[ωB97X-D3(BJ)] gaseous O2CH⁺, singlet, rearranged, cation of: the neutral radical of the formato ligand: least positive oxygen partial atomic charge (Hirshfeld) = 0.04 e, highest Hirshfeld charge on any O atom = 0.06 e
[ωB97X-D3(BJ)] gaseous O3⁻, doublet, anion of: ozone: least positive oxygen partial atomic charge (Hirshfeld) = -0.47 e, highest Hirshfeld charge on any O atom = -0.06 e, least positive Hirshfeld spin population of any oxygen atom = 0.30, highest Hirshfeld atomic spin density on any O atom = 0.41
[ωB97X-D3(BJ)] gaseous PGMEA⁺, doublet, rearranged, cation of: 1-methoxy-2-propyl acetate: least positive oxygen partial atomic charge (Hirshfeld) = -0.11 e, highest Hirshfeld charge on any O atom = -0.07 e, least positive Hirshfeld spin population of any oxygen atom = 0.00, highest Hirshfeld atomic spin density on any O atom = 0.17